Compound  Space group  System  Theory  Result
SnGe₂Te₃  P3m1, #156  temperature: 300  r2SCAN+rVV10  lattice thermal conductivity along c at 300 K by the Boltzmann equation in r2SCAN 1.29 W/(m K)
Mg₂₀SiAs₁₂  Im3̄, #204  -  HSE06  calculated least direct gap 1.43 eV; density 3.36 g/cm³; energy above competing phases 149 meV/atom